Simulation summary

Formula  Space group  Case  Theory  Remark  Electron effective mass [m_e]
NiCO5  P1  -  r2SCAN+rVV10  doubtful: the run may have ended in a false, metastable or unconverged electronic or spin state  4.43
AlSc6N7  C2/m  -  mBEEF  doubtful  0.30
ordered Mg0.25Cd0.75Se0.25Te0.75  P3m1  -  HISS  -  0.16
ordered W0.5Mo0.5SSe  P2/m  -  rVV10  -  0.69
Ba4Mg4AsP3O2  Amm2  -  DFT-r2SCAN  -  0.24
Sr3As2P  P-62m  -  DFT-r2SCAN  -  0.22
PbSn2TeO4Br2  Amm2  -  MS0  -  0.56
CuLiRbAs  P21/m  -  DFT-PBEsol  -  0.29
YSiTe3  P-31m  sheet, 3 layers  r2SCAN+D3(BJ)  -  0.34
PtS2  R-3m  sheet, 1 layer  rev-vdW-DF2  -  0.38
AlInS3  Cmc21  -  r2SCAN+D3(BJ)  -  0.37
ordered Cs0.5Rb0.5BiS2  C2  -  DFT-r2SCAN  -  0.59
H2P2ZrO6  P-3  -  DFT-r2SCAN  -  1.15
CoAgCs2I5Cl  Cm  -  DFT-PBEsol  -  1.25
Sn2SiN4  Imma  -  DFT (LDA)  -  0.19
Cu2Sb2O2SSe  P4mm  -  DFT-r2SCAN  -  0.23